Simulation summary

Within r²SCAN, MgZn6Se5Te2 (R3m) is found to have a cell length a of 4.121 Å, a lattice parameter c of 71.12 Å, a volumetric mass density of 5.080 g/cm3 and a mean nearest-neighbour (NN) spacing of 2.498 Å. GaAl$_{2}$BN$_{4}$ (I$\bar{4}$2m, no. 121) (under 6 GPa pressure) was studied in r²SCAN, where its cell length a equals 4.212 Å, its lattice parameter c equals 8.237 Å, its volumetric mass density equals 4.330 g/cm3, its mean nearest-neighbour (NN) spacing equals 1.712 Å, its minimum distance from B to its nearest neighbors equals 1.605 Å and its maximum distance from B to its first-shell neighbors equals 1.605 Å.